Within r2SCAN+rVV10, a full inhibitor layer of trimethoxy(propyl)silane (bound by Si(nPr)(OMe)3 + H* → SiC5H13O2* + CH4O) on OH-terminated wz-CoO(0001), 5.7 bridge-bonded OH per nm², a model for cobalt's native oxide (surface cell area 1.40 nm², 2.8 molecules nm⁻²) (remark: this method missed its lab check on layers' densities and losses) is found to have a mean reaction energy per molecule of -1.00 eV. Within transition-state theory on rev-vdW-DF2//r2SCAN+rVV10, tetrakis(dimethylamido)hafnium adsorbed on a full inhibitor layer of 1,3-diisopropylimidazol-2-ylidene (bound by IiPr → C9H15N2* + ½ H2; 1.9 per nm²) on bare (0001) face of ruthenium (in-plane cell area 1.57 nm²) (remark: not checked against measurements; with estimated vibrations) is found to have a log10 of the rate constant for non-dissociative desorption in s⁻¹ at 150 °C of 12.8.